TlMnInI4 [P21/m] / r2SCAN+U+rVV10 / electron effective mass for density of states calculations: 0.96 mₑ / NC (300 K): 2.3e+19 cm^-3 / E(next same-spin CB) − E(lowest CB): 0.07 eV / mh: 0.70 mₑ / hole DOS effective mass: 0.78 mₑ / effective density of states for holes at T = 300 K: 1.7e+19 cm^-3